Within r2SCAN meta-GGA, the full screw dislocation in GaAs (space group F-43m, #216) (Burgers vector 1/2⟨110⟩, line along ⟨110⟩, core structure: glide set, reconstructed with a double period, dipole array with cores 20 Å apart) (remark: not checked against measurements) is found to have a shortest Ga-As bond length at the dislocation core of 2.39 angstrom, a d_max(Ga–As) at the core of 2.62 angstrom, a d(As-As) at the dislocation core of 2.59 angstrom and a d(Ga-Ga) at the dislocation core of 2.61 angstrom. Within ωB97X-D3(BJ), gaseous c-C4F8 (name: octafluorocyclobutane) is found to have a C–F bond length of 1.332 angstrom and a carbon–carbon bond length of 1.569 angstrom. Within rev-vdW-DF2//r2SCAN+rVV10, Ga(NEt2)3 adsorbed on hydroxylated α-Al2O3(0001), with 15.3 bridging OH per nm² (coverage 0.73 per nm², intact) (remark: not checked against measurements; counts from the monomer, though the vapour can be largely dimers; a bond of the surface opens) is found to have an energy of adsorption, negative when adsorption is favorable of -1.08 eV. Ni/Si-terminated NiSi(111) with one Si atom 0.3 Å below the surface replaced by Ir (axes b < a < c, Ir relaxes off the site) was studied in r2SCAN+rVV10 on rescaled rev-vdW-DF2 geometries (remark: the same calculation in rev-vdW-DF2 missed its lab check on pure metals), where its substitution energy E_sub (Ir on the Si site, elemental solid reference states) equals 1.31 eV and its segregation energy relative to the equivalent site 4.9 Å below the surface (negative if this site is favored) equals -0.86 eV. Within r2SCAN on r2SCAN+rVV10 geometries, an unsupported 5-cation-layer (111) slab cleaved from ferroelectric o-ZrO₂ (Pca21) (polar axis c, with 1 H2O taken up on each face per 46 Å² cell) (remark: not checked against measurements) is found to have an E(parent bulk) − E(monoclinic P21/c bulk) of 50.0 meV per cation. Within rev-vdW-DF2, an ordered monolayer of the alkyne C6H10 (R-C≡CH → RCC* + ½ H2, R = butyl) on bare Ru(0001) (3.97 molecules per nm², 1 per cell) (remark: this kind of calculation missed its lab check; such changes were mostly too negative) is found to have a work function change upon coating of -1.29 eV. an isolated neutral F–S atom pair (lowest electronic state found, head-on collision, by centre-of-mass energy) was studied in scalar-relativistic LDA (remark: not checked against measurements), where its classical turning point at 1000 eV equals 0.3422 angstrom and its classical turning point at 3000 eV equals 0.2099 angstrom. C at the coincidence-type interphase boundary between (111)-oriented Cu and (0001)-oriented, Ta-terminated trigonal Ta₂N (most stable site, one solute atom per 0.72 nm², matched at 13:9 surface cells, rotated by 13.9°, Ta2N strained by -1.2% and -1.2%) was studied in r2SCAN meta-GGA (remark: an idealized interface, with no sites tried inside the Ta2N), where its smallest C-Cu spacing around the C solute equals 1.93 angstrom, its smallest C-Ta spacing around the C solute equals 2.12 angstrom, its smallest C-N spacing around the C solute equals 2.65 angstrom, its C solute charge from Bader analysis equals -1.44 e and its Voronoi volume of the C solute equals 9.1 Å3. A V_{N} center in β-Si₃N₄ (charge 0, spin 1/2, on the N site with 3 Si at a mean 1.73 Å, about Cs symmetry, nucleus: Si with 3 N at 1.76 to 1.80 Å, 3.02 Å from the atom with the most spin) was studied in r2SCAN on HSE06 geometries (remark: the isotropic part lacks core polarization), where its ²⁹Si isotropic hyperfine coupling constant equals -165 MHz and its ²⁹Si dipolar hyperfine coupling T (A∥ = a_iso + 2T) equals -12.3 MHz. Within RPBE, a Mo_{Rh} center in Rh (space group Fm-3m, #225) (remark: the same calculation in PBEsol missed its lab check) is found to have a defect relaxation volume of 1.3 Å3, a biaxial strain coefficient of the formation energy, (111) plane, tensile strain positive of -30 meV/% and a strain derivative of the defect formation energy under uniaxial tension along [100] of -8 meV/%. A surface Si atom (bonded to 4 Ti and Si, and to Ga of the adsorbate; level with the adsorbate-free surface's top heavy atom) beside intact adsorbed GaEt3 on bare C54-TiSi2(001) (coverage 0.64 per nm²) was studied in r2SCAN ΔSCF on r2SCAN+rVV10 geometries (remark: its lab check passed, but had no case like this; the thin slab distorts; the surface is metastable, as it has a lower form; at best metastable, as a reacted form is lower), where its Si 2p3/2 core-level binding energy relative to EF (calibrated against one experimental peak) equals 99.05 eV, its Si 2p3/2 relative binding energy (substrate line set to zero) equals 0.08 eV, its initial-state part of BE(Si 2p3/2) − BE(substrate Si 2p3/2) equals 0.21 eV and its Si 2p3/2 final-state shift vs. the substrate line equals -0.13 eV. Within HSE06 hybrid DFT, an O atom (bonded to 2 Hf at 2.05 to 2.11 Å and 1 In at 2.16 Å; 0.7 Å into the amorphous HfO2 from the interface) in a stack of HfO₂ on InAs(001) (In-term.) (remark: one small model of the interface) is found to have a ground-state O partial charge from intrinsic atomic orbitals of -0.79 e. C₂H₆ on Co/Si-terminated CoSi(100) was studied in r2SCAN+rVV10//rev-vdW-DF2 (remark: the same calculation in rev-vdW-DF2 missed its lab check on binding energies; the slab's lower magnetic state isn't used), where its ΔG_ads (harmonic approximation, 200 °C, 10 Pa) equals 0.57 eV, its ΔG_ads (harmonic approximation, 300 °C, 10 Pa) equals 0.77 eV and its ΔG_ads (harmonic approximation, 400 °C, 10 Pa) equals 0.97 eV. Within DFT (PBEsol), rutile TiO2 with 1 Sb for Ti and 1 N for O in 8 formula units (lowest arrangement found, stress-free, space group Imm2, the ideal rutile cell's axes a ≤ b, single domain at 0 K and fixed strain) (remark: the same calculation in r2SCAN+rVV10 missed its lab check; functionals disagree on how polar it is; the cell is polar, so this may be a frozen ferroelectric's response; undoped rutile TiO2 comes out much too soft) is found to have an εr along c between E = −1 and +1 MV/cm of 195, a change in c-axis polarization from 0 to 1 MV/cm of 17.16 μC cm⁻² and a dielectric energy density at an applied field of 1 MV/cm in the c direction of 7.66 J/cm³. An O atom (in HO2; bonded to O, and to Zn of the surface; accepting an H bond from O) of reacted H2O2 (split into HO2 (on Zn) and H (on O)) on bare a-InGaZnO₄ (coverage 0.86 per nm²) was studied in r2SCAN on r2SCAN+rVV10 geometries (remark: one small patch, and a learned potential made the glass; other products may be lower; less sure, as electrons probably drifted into a level that the hole pulls down), where its Q_Bader of O (final state, incl. core-hole charge) equals -0.32 e and its adsorbate's uptake of Bader electrons in response to core ionisation (overstates the charge transfer) equals 0.44. Within r2SCAN-D4//ωB97X-D3(BJ), the gas-phase dissociative ionization e⁻ + CF3NO → CF3N + O⁺ + 2 e⁻ (parent molecule: trifluoronitrosomethane) is found to have a thermochemical reaction threshold ΔE(0 K) of 18.54 eV. Within ωB97M-V/SMD//B3LYP-D4, the aqueous cleavage of the Si-O bond of Si(OH)2-O in the ring Si(OH)2O(SiH2O)4 (a cluster model of SiO2) by OH⁻ (3 further explicit waters, etchant at 1 mol/L, associative path) (remark: this method missed its lab check) is found to have a gas-phase electronic contribution to the activation free energy at 25 °C of 36.2 kJ/mol, an implicit-solvent correction to the activation free energy at 25 °C of 17.0 kJ/mol, a ZPE part of the Gibbs barrier (25 °C) of 0.8 kJ/mol, a thermal enthalpy contribution to ΔG‡ at 25 °C of -4.7 kJ/mol and an activation entropy term −TΔS‡ at 25 °C of 12.3 kJ/mol. Within ωB97X-D3(BJ), gaseous SiCl2(OtBu) (name: (tert-butoxo)dichlorosilicon) is found to have a highest Cl Hirshfeld spin population of 0.12 and a spin population on t-BuO (Hirshfeld) of 0.11. Interstitial Ag in alpha-quartz SiO2 (space group P3221) (charge +1, atom: Ag with 6 O at 2.23 to 2.61 Å, part of the defect) was studied in r2SCAN ΔSCF (remark: such values missed their lab check, which had only other elements; less sure, as charge may have moved towards the hole), where its Ag 3d core-level binding energy shift relative to substitutional Ag on the Si site in charge state -1 equals 0.38 eV and its final-state relaxation contribution to the Ag 3d BE shift (reference: Ag on the Si sublattice at charge -1) equals 2.07 eV. Within ωB97M-V//ωB97X-D3(BJ), the CHCN + H⁺ dissociation channel of isolated CH₂CN⁺ (parent molecule: cyanomethyl radical) (remark: not checked against measurements) is found to have a ΔE_diss(0 K) of 7.64 eV. the gas-phase dissociation Mo(EtCp)2⁻ → Mo(EtCp) + EtCp⁻ was studied in ωB97M-V//ωB97X-D3(BJ) (remark: not checked against measurements), where its ΔE_diss(0 K) equals 4.36 eV. the gas-phase protolysis SiCl(CH3)3 + CH3OH → SiCl(CH3)2(OCH3) + CH4 was studied in PBE0-D3(BJ)//ωB97X-D3(BJ) (remark: the same calculation in ωB97M-V missed its lab check on activation energies), where its enthalpic barrier at 298 K from infinitely separated reactants along the singlet reaction path equals 151.1 kJ/mol. The reaction OH* + CF3COOH → O2CCF3* + H2O (surface group's replacement) on hydroxylated anatase TiO₂(001) with 4.7 terminal OH/nm² (1.28 nm² cell) was studied in r2SCAN+rVV10 (remark: the saddle covers only a later part of the step), where its zero-point vibrational energy (ZPVE) correction to the barrier height, measured from the adsorbed state equals 0.01 eV and its zero-point vibrational contribution to the energy of the activated complex, relative to the separated reactants equals 0.02 eV. Within HSE06 on r2SCAN geometries, an O atom (bonded to 1 Ga and 2 Zn at 1.84 to 1.95 Å) in amorphous oxide with a metal composition of In:Ga:Zn = 5:1:3 (defect-free, quenched sample 3) (remark: such values missed their lab check; a learned potential made the glass) is found to have a C_Q (e²qQ/h) of ¹⁷O of 4.39 MHz. the aqueous conversion of [Ga(OH)3(H2O)2] (trigonal bipyramidal, singlet) to [Ga(OH)3(H2O)] (tetrahedral, singlet) (balanced by liquid water) was studied in LC-ωPBE-D3(BJ)/SMD//B3LYP-D4 with no outer waters (remark: not checked against measurements), where its Gibbs energy change under standard-state conditions at 25 °C equals -14.0 kJ/mol. Within PBEsol ΔSCF on r2SCAN+rVV10 geometries, an N atom (bonded to 2 C and Hf; one of 2 alike) of intact adsorbed Hf(NMe2)4 on hydroxyl-covered monoclinic HfO₂(-111) with OH densities of 2.3 nm⁻² (terminal) and 2.3 nm⁻² (bridging) (coverage 0.76 per nm²) (remark: its lab check passed, but had no case like this; at best metastable, as a reacted form is lower) is found to have an EB(N 1s) (adsorbate-free surface E_vac = 0, calibrated to one experimental line) of 402.80 eV. Within r2SCAN+rVV10, Ta6 cluster on Cu(100) (unreacted with the surface) (remark: this method missed its lab check; a larger cell may hold a lower, longer shape; rests on an intact structure that is metastable against reacting with the surface) is found to have an energy of the heaped or upright form less the flat-lying form of 0.11 eV. the MoOBr₄ adsorbate on Mo(110) was studied in RPBE//rev-vdW-DF2 (remark: the same calculation in rev-vdW-DF2 missed its lab check; some starts fell apart, so it may be short-lived), where its Ead (negative = bound) equals -4.28 eV and its formation energy w.r.t. Mo(s) + HBr(g) + H₂O(g) + H₂(g) equals -5.23 eV. CH₃CHCH₂(ads) → CH₃CHCH(ads) + H(ads) on the Ni(111) surface was studied in optB88-vdW//rev-vdW-DF2 (remark: the same calculation in rev-vdW-DF2 missed its lab check), where its Ea from the adsorbed reactant equals 0.61 eV and its Ea,app (from the gas-phase reactant) equals -0.43 eV. The band of the symmetric Hf-Cl stretch of Cl bonded to Hf (one mode per cell) at the reacting site after the step Ge-H* + HfCl4 → Ge-HfCl3* + HCl on Ge(100)-(2×1):H with one H bonded to each Ge of every dimer (1.3 nm² cell) was studied in DFT (PBEsol) (remark: the product may have lower forms), where its harmonic wavenumber equals 377 cm-1. Within HSE06 on r2SCAN geometries, an O atom (bonded to 4 In at 2.08 to 2.59 Å) in amorphous In₂O₃ (a-In₂O₃) (defect-free, quenched sample 3) (remark: such values missed their lab check; a learned potential made the glass) is found to have a C_Q (e²qQ/h) of ¹⁷O of -3.44 MHz. Within ωB97M-V/C-PCM//B3LYP-D4, Si–O bond cleavage in Si(OSiH₃)(OH)₂-OSiH₃ (SiO₂ cluster model) by HF₂⁻ and NH₄⁺ in aqueous solution (3 further explicit waters, etchant at 1 mol/L, its parts already together, associative path) (remark: this method missed its lab check) is found to have a Gibbs energy of activation at 25 °C taken as the largest increase from the reactants or any preceding minimum of 54.8 kJ/mol and a log10 of the per-bond transition state theory rate in s⁻¹ at 25 °C with 1 M preformed etchant complex of 3.2.